First-principles data

formula	space group	system	functional	remark	acceptor level above the VBM [eV]	depth ΔE of the deepest defect level from the closer of Ec and Ev [eV]
Ge2TeSe	Pm, No. 6	O interstitial (O_i)	a hydrogen-like model (on r²SCAN+rVV10's band mass)	a hydrogen-like estimate	0.00	0.00